Simulation summary

## TiNb2C [P63/mmc]
PET-OMat-S (machine-learned potential) results
stiffness matrix element C11: 167.9 GPa
stiffness matrix element C12: 231.7 GPa
stiffness matrix element C13: 85.08 GPa
stiffness matrix element C33: 266.4 GPa
stiffness matrix element C44: 25.99 GPa

## Sc2BGe2 [I4/mmm]
PET-OMAD-S (machine-learned potential) results
stiffness matrix element C11: 115.3 GPa
stiffness matrix element C12: 63.49 GPa
stiffness matrix element C13: -17.08 GPa
stiffness matrix element C33: 180.2 GPa
stiffness matrix element C44: -137.2 GPa

## RhPtAl₂ [#123]
PET-OMAD-S (machine-learned potential) results
stiffness matrix element C11: 185.6 GPa
stiffness matrix element C12: 223.3 GPa
stiffness matrix element C13: 148.1 GPa
stiffness matrix element C33: 313.9 GPa
stiffness matrix element C44: 97.46 GPa

## La₂Te₂S [#164]
PBEsol results
stiffness matrix element C11: 54.37 GPa
stiffness matrix element C12: 14.93 GPa
stiffness matrix element C13: 11.93 GPa
stiffness matrix element C33: 20.58 GPa
stiffness matrix element C44: -0.19 GPa

## CdS (cadmium sulphide) [#36]
PBEsol results
stiffness matrix element C11: 85.42 GPa
stiffness matrix element C12: 52.37 GPa
stiffness matrix element C13: 45.10 GPa
stiffness matrix element C33: 94.49 GPa
stiffness matrix element C44: 14.93 GPa

## TiCu₂Pt [#225]
LDA results
remark: doubtful: the cell is unstable against strain in DFT
stiffness matrix element C11: 175.3 GPa
stiffness matrix element C12: 231.3 GPa
stiffness matrix element C44: 121.8 GPa

## NiMo [#221]
SevenNet-l3i5 (machine-learned potential) results
remark: doubtful: the cell is unstable against strain in DFT
stiffness matrix element C11: 124.0 GPa
stiffness matrix element C12: 225.3 GPa
stiffness matrix element C44: 75.09 GPa

## Au₂CuAl [#119]
SevenNet-l3i5 (machine-learned potential) results
stiffness matrix element C11: 113.5 GPa
stiffness matrix element C12: 157.0 GPa
stiffness matrix element C13: 108.7 GPa
stiffness matrix element C33: 150.2 GPa
stiffness matrix element C44: -6.65 GPa

## Ag2ZnGe [F-43m]
PET-OMat-S (machine-learned potential) results
remark: doubtful: the cell is unstable against strain in DFT
stiffness matrix element C11: 54.76 GPa
stiffness matrix element C12: 84.12 GPa
stiffness matrix element C44: 2.49 GPa

## AlZrCN [R3m]
MACE-MPA-0 (machine-learned potential) results
stiffness matrix element C11: 379.3 GPa
stiffness matrix element C12: 193.1 GPa
stiffness matrix element C13: 85.08 GPa
stiffness matrix element C33: 421.3 GPa
stiffness matrix element C44: 8.37 GPa

## RhPtIr₂ [#123]
PBEsol results
remark: doubtful: the cell is unstable against strain in DFT
stiffness matrix element C11: 299.6 GPa
stiffness matrix element C12: 395.8 GPa
stiffness matrix element C13: 208.8 GPa
stiffness matrix element C33: 660.4 GPa
stiffness matrix element C44: 196.7 GPa

## delta-TiH2 [Fm-3m]
PBEsol results
remark: doubtful: the cell is unstable against strain in DFT
stiffness matrix element C11: 127.5 GPa
stiffness matrix element C12: 163.5 GPa
stiffness matrix element C44: -15.25 GPa

## B2 MgPd
PET-OMat-S (machine-learned potential) results
stiffness matrix element C11: 86.28 GPa
stiffness matrix element C12: 98.33 GPa
stiffness matrix element C44: 57.65 GPa

## TiCu2Al [P4mm]
EAM (force field) results
remark: doubtful: it relaxed to a cell whose proportions differ from the given one's by over 8%
stiffness matrix element C11: 61.11 GPa
stiffness matrix element C12: 80.42 GPa
stiffness matrix element C13: 72.93 GPa
stiffness matrix element C33: 99.48 GPa
stiffness matrix element C44: 47.49 GPa

## TiCu [#156]
PET-OMAD-S (machine-learned potential) results
stiffness matrix element C11: 85.92 GPa
stiffness matrix element C12: 132.8 GPa
stiffness matrix element C13: 107.8 GPa
stiffness matrix element C33: 202.4 GPa
stiffness matrix element C44: 37.72 GPa

## Ti₂IrAl [#123]
PBEsol results
remark: doubtful: the cell is unstable against strain in DFT
stiffness matrix element C11: 132.8 GPa
stiffness matrix element C12: 225.6 GPa
stiffness matrix element C13: 137.7 GPa
stiffness matrix element C33: 225.7 GPa
stiffness matrix element C44: 76.22 GPa

## Zr₂P₂S [#164]
PET-MAD-S 1.6 (machine-learned potential) results
remark: doubtful: the cell is unstable against strain in DFT
stiffness matrix element C11: -126.6 GPa
stiffness matrix element C12: 269.8 GPa
stiffness matrix element C13: 39.80 GPa
stiffness matrix element C33: 153.5 GPa
stiffness matrix element C44: -754.0 GPa

## AlGa₂ [#225]
MACE-MPA-0 (machine-learned potential) results
stiffness matrix element C11: 44.26 GPa
stiffness matrix element C12: 41.87 GPa
stiffness matrix element C44: -0.55 GPa

## ZrGa₂Al [#225]
PBEsol results
remark: doubtful: the cell is unstable against strain in DFT
stiffness matrix element C11: 21.38 GPa
stiffness matrix element C12: 125.3 GPa
stiffness matrix element C44: -54.86 GPa

## W₃Nb [#221]
LDA results
remark: doubtful: the cell is unstable against strain in DFT
stiffness matrix element C11: -17.22 GPa
stiffness matrix element C12: 419.1 GPa
stiffness matrix element C44: -176.8 GPa

## CdPbO₃ [#167]
MACE-MPA-0 (machine-learned potential) results
remark: doubtful: the cell is unstable against strain in DFT
stiffness matrix element C11: 39.54 GPa
stiffness matrix element C12: 229.4 GPa
stiffness matrix element C13: 56.41 GPa
stiffness matrix element C33: 85.96 GPa
stiffness matrix element C44: 11.21 GPa

## MoWAl₆ [#123]
PBEsol results
remark: doubtful: the cell is unstable against strain in DFT
stiffness matrix element C11: 163.2 GPa
stiffness matrix element C12: 186.4 GPa
stiffness matrix element C13: 93.33 GPa
stiffness matrix element C33: 268.9 GPa
stiffness matrix element C44: 94.49 GPa

## alpha-germanium telluride [#160], (0001) biaxial strain, ε = +2.4%
PBEsol results
stiffness matrix element C11: 94.61 GPa
stiffness matrix element C12: 13.95 GPa
stiffness matrix element C13: 23.47 GPa
stiffness matrix element C33: 54.27 GPa
stiffness matrix element C44: -9.96 GPa

## Au (gold) [#229]
PET-OMAD-S (machine-learned potential) results
stiffness matrix element C11: 155.9 GPa
stiffness matrix element C12: 169.2 GPa
stiffness matrix element C44: 57.31 GPa
max. Γ phonon freq. (computed cell): 155.5 cm⁻¹

## ZrWGe₂ [#187]
PBEsol results
remark: doubtful: the cell is unstable against strain in DFT
stiffness matrix element C11: 154.3 GPa
stiffness matrix element C12: 185.9 GPa
stiffness matrix element C13: 120.9 GPa
stiffness matrix element C33: 182.6 GPa
stiffness matrix element C44: 95.16 GPa

## RuIrSi₂ [#123]
PBEsol results
remark: doubtful: the cell is unstable against strain in DFT
stiffness matrix element C11: 263.1 GPa
stiffness matrix element C12: 360.5 GPa
stiffness matrix element C13: 196.0 GPa
stiffness matrix element C33: 436.7 GPa
stiffness matrix element C44: 102.8 GPa

## Rb [Im-3m]
PET-OMAD-S (machine-learned potential) results
stiffness matrix element C11: 4.36 GPa
stiffness matrix element C12: 4.27 GPa
stiffness matrix element C44: 1.75 GPa
measured: C11 = 2.96 GPa (bcc), C12 = 2.44 GPa (bcc), C44 = 1.71 GPa (cubic, single crystal, 170 K)

## NaNCSe [#160]
PBEsol results
remark: doubtful: the cell is unstable against strain in DFT
stiffness matrix element C11: 12.53 GPa
stiffness matrix element C12: 14.87 GPa
stiffness matrix element C13: 13.37 GPa
stiffness matrix element C33: 52.19 GPa
stiffness matrix element C44: -12.35 GPa

## TaCu2Ga [Fm-3m]
PET-OMAD-S (machine-learned potential) results
stiffness matrix element C11: 148.3 GPa
stiffness matrix element C12: 160.6 GPa
stiffness matrix element C44: 36.76 GPa

## W (tungsten) [#191]
PBEsol results
remark: doubtful: the cell is unstable against strain in DFT
stiffness matrix element C11: 356.8 GPa
stiffness matrix element C12: 351.6 GPa
stiffness matrix element C13: 133.8 GPa
stiffness matrix element C33: 691.1 GPa
stiffness matrix element C44: -87.24 GPa

## AgCuPt [#216]
EAM (force field) results
stiffness matrix element C11: 154.2 GPa
stiffness matrix element C12: 103.1 GPa
stiffness matrix element C44: -8.73 GPa

## NiRu₂Al [#216]
r2SCAN results
remark: doubtful: the cell is unstable against strain in DFT
stiffness matrix element C11: 136.6 GPa
stiffness matrix element C12: 290.7 GPa
stiffness matrix element C44: 100.4 GPa